Computed values

According to transition-state theory on HSE06-D3(BJ)//r2SCAN+rVV10 with a ωB97M-V cluster correction, the reaction Si3H8(g) → Si3H7* + H* (dissociative adsorption) at two bonded surface atoms (bare Si and bare Si) on silicon (110) passivated with hydrogen except at the sites involved (1.25 nm² supercell) (remark: r2SCAN+rVV10 missed its lab check on barriers) has a log10 of the rate constant of crossing the barrier in s⁻¹ (from the adsorbed state, 800 °C) of 9.6 and a log10 of the rate constant of crossing the barrier in s⁻¹ (from the adsorbed state, 1000 °C) of 10.0. At the transition-state theory on HSE06-D3(BJ)//r2SCAN+rVV10 level, the reaction O-SiH3* + H2O2 → O-SiH2(OOH)* + H2 (co-reactant's ligand exchange; following O-H* + SiH3(NiPr2) → O-SiH3* + HNiPr2; the grafted Si is bonded to one O of the surface) on alpha-cristobalite SiO$_2$ (101) surface, single silanol coverage 4.9 /nm² (1.63 nm² surface cell) (remark: r2SCAN+rVV10 missed its lab check on barriers; a lower path may exist) shows a log10 of the rate constant of crossing the barrier in s⁻¹ (from the adsorbed state, 300 °C) of 0.2 and a log10 of the rate constant of crossing the barrier in s⁻¹ (from the adsorbed state, 400 °C) of 1.8. According to transition-state theory on ωB97M-V//r2SCAN+rVV10, the reaction SiHCl(g) + H* → SiH2Cl* (insertion in a surface bond) at a surface Ge atom next to Si on H-covered Si(001)-2×1 (2.36 nm² surface cell) (remark: not checked against measurements; a lower path may exist) has a log10 of the rate constant of crossing the barrier in s⁻¹ (from the adsorbed state, 800 °C) of 10.9 and a log10 of the rate constant of crossing the barrier in s⁻¹ (from the adsorbed state, 1000 °C) of 11.2. At the transition-state theory on HSE06-D3(BJ)//r2SCAN+rVV10 level, the etch step (*N)3Si(NH2) + HF(g) + H2O(g) → (*N)2SiF(NH2) + *NH + H2O(g) (HF breaking the Si-N back bond, with H2O as the proton's relay) on amorphous Si$_3$N$_4$ slab bearing 4.3 NH$_2$ and 4.3 NH per square nanometer of surface (at the Si atom initially coordinated to four N atoms at 1.72, 1.75, 1.77 and 1.77 Å, breaking the 1.77 Å bond, 1.16 nm² supercell) (remark: r2SCAN+rVV10 missed its lab check on barriers; a lower path may exist; its edge-sharing tetrahedra may be unusually reactive; one patch of a glass that a learned potential made; one site of one small amorphous model; the surface is metastable, as it has a lower form) shows a log10 of the rate constant of crossing the barrier in s⁻¹ (from the adsorbed state, 25 °C) of -18.0, a log10 of the rate constant of crossing the barrier in s⁻¹ (from the adsorbed state, 250 °C) of -4.5 and a log10 of the rate constant of crossing the barrier in s⁻¹ (from the adsorbed state, 600 °C) of 2.7. At the transition-state theory on HSE06-D3(BJ)//r2SCAN+rVV10 level, the reaction Hf(NMe2)3* → Hf(NMe2)2* + NMe2* (further dissociation; following Hf(NMe2)4 → Hf(NMe2)3* + NMe2*; the grafted Hf is bonded to three Ge of the surface) on bare Ge(100), with buckled dimers (p(2×2)) (1.28 nm² cell) (remark: not checked against measurements) shows a log10 of the rate constant of crossing the barrier in s⁻¹ (from an intermediate, 100 °C) of -19.1, a log10 of the rate constant of crossing the barrier in s⁻¹ (from an intermediate, 200 °C) of -12.6, a log10 of the rate constant of crossing the barrier in s⁻¹ (from an intermediate, 300 °C) of -8.3 and a log10 of the rate constant of crossing the barrier in s⁻¹ (from an intermediate, 400 °C) of -5.4. According to transition-state theory on RPBE//r2SCAN+rVV10, the reaction SiH2* → SiH* + H* (decomposition of an adsorbed fragment; the group's H moves to a surface Si atom that is bonded to its site) bridging neighbouring atoms of two dimers in one row (Si and Si) on otherwise clean Si(001)-2×1, with one P atom in the nearest like top site that isn't bonded to the site (2.36 nm² cell) (remark: r2SCAN+rVV10 missed its lab check on barriers) has a log10 of the rate constant of crossing the barrier in s⁻¹ (400 °C) of 7.0, a log10 of the rate constant of crossing the barrier in s⁻¹ (600 °C) of 8.4, a log10 of the rate constant of crossing the barrier in s⁻¹ (800 °C) of 9.4 and a log10 of the rate constant of crossing the barrier in s⁻¹ (1000 °C) of 10.0. At the transition-state theory on HSE06-D3(BJ)//r2SCAN+rVV10 level, the reaction O-H* + SiMe3Cl → O-SiMe3* + HCl (first ligand exchange) on hydroxylated α-Al$_2$O$_3$(0001) with 15.3 bridging OH/nm² (1.37 nm² surface cell) (remark: r2SCAN+rVV10 missed its lab check on barriers; a lower path may exist) shows a log10 of the rate constant of crossing the barrier in s⁻¹ (from the adsorbed state, 100 °C) of -10.6, a log10 of the rate constant of crossing the barrier in s⁻¹ (from the adsorbed state, 200 °C) of -5.6, a log10 of the rate constant of crossing the barrier in s⁻¹ (from the adsorbed state, 300 °C) of -2.3 and a log10 of the rate constant of crossing the barrier in s⁻¹ (from the adsorbed state, 400 °C) of -0.1. At the transition-state theory on RPBE//r2SCAN+rVV10 level, the etch step *IrCl3 + *Cl → IrCl4(g) (the Ir is an adatom, and takes Cl from the terrace) on Ir(111) with 3.9 Cl per nm² on its terrace (1.02 nm² cell) (remark: not checked against measurements; the products lie above the transition state) shows a log10 of the rate constant of crossing the barrier in s⁻¹ (25 °C) of 4.1, a log10 of the rate constant of crossing the barrier in s⁻¹ (250 °C) of 7.7 and a log10 of the rate constant of crossing the barrier in s⁻¹ (600 °C) of 9.6. According to transition-state theory on RPBE//r2SCAN+rVV10, the etch step *Hf + *OH + HF(g) → *Hf-F + H2O(g) (HF turning OH into H2O) on hydroxylated ($\bar{1}$11) surface of monoclinic HfO$_2$, with 2.3 terminal OH, 2.3 bridging OH and 2.3 H$_2$O per nm² (1.31 nm² surface cell) (remark: not checked against measurements; the products lie above the transition state) has a log10 of the rate constant of crossing the barrier in s⁻¹ (from the adsorbed state, 25 °C) of 8.5, a log10 of the rate constant of crossing the barrier in s⁻¹ (from the adsorbed state, 250 °C) of 10.2 and a log10 of the rate constant of crossing the barrier in s⁻¹ (from the adsorbed state, 600 °C) of 11.1. At the transition-state theory on HSE06-D3(BJ)//r2SCAN+rVV10 level, the ligand transfer F* + Hacac → acac* + HF, which hands acac to a top Al atom (originally bonded to 4 F and 2 O) on a-AlOF (1.39 nm² surface cell) (remark: r2SCAN+rVV10 missed its lab check on barriers; a higher saddle may lie on the way; a lower path may exist; one site of one small amorphous model; the barrier may be largely the molecule's release from another site; the starting site has a lower form) shows a log10 of the rate constant of crossing the barrier in s⁻¹ (from the adsorbed state, 150 °C) of -10.6, a log10 of the rate constant of crossing the barrier in s⁻¹ (from the adsorbed state, 250 °C) of -6.1 and a log10 of the rate constant of crossing the barrier in s⁻¹ (from the adsorbed state, 350 °C) of -3.1.